Ag4Se3Tl (P4/mmm, No. 123), (111) slab; r2SCAN; surface energy σ: 0.3 J/m^2
Rh2SiZn (Fm-3m, No. 225), (210) slab; r2SCAN; surface energy σ: 1.6 J/m^2